Calculated properties

| formula | space group | case | functional | result |
|---|---|---|---|---|
| Au₈Ir | I4/mmm | (110)-oriented surface, 12.2 Å thick | HSE06 hybrid DFT | calculated band-gap energy 0.00 eV |
| Cd₂HgO₃ | R3̄m | - | DFT (PBEsol) | a-axis length 3.410 Å; cell parameter along the c axis 26.69 Å; calculated density 8.775 g/cm^3; nearest-neighbor distance averaged over all atoms 2.142 Å; average distance from Cd to its 6 nearest neighbors 2.327 Å |